DFT results

r²SCAN predicts that Al₂CuNi₅ (I4/mmm) has a magnetisation of 0.097 T and a spin polarisation at Fermi level of -51 %.
r²SCAN gives CrOTe₂Y (C2/m) a magnetisation of 0.34 T and a spin polarisation at Fermi level of 68 %.